DFT results

At the r2SCAN+rVV10 level, a surface W atom (bonded to H and 10 W, and to Si of the adsorbate; level with the adsorbate-free surface's top heavy atom; one of 4 alike) beside intact adsorbed Si2H6 on clean W(110) surface (adsorbate coverage of 0.88 per nm²) (remark: partly dissociated, with a bond stretched by over 18%; at best metastable, as a reacted form is lower) shows a bond length W-H of 1.84 Å, a shortest bond length W-W of 2.71 Å, a longest bond length W-W of 3.22 Å and a bond length W-Si (to the adsorbate) of 2.58 Å.